Computed values

According to r2SCAN meta-GGA, Ba₂CaLa₃Ge₃Sn₃ (C2, #5) has a mean nearest-neighbour (NN) distance of calcium for a coordination number of 7 of 3.328 Å and a mean nearest-neighbour (NN) distance of barium for a coordination number of 7 of 3.443 Å.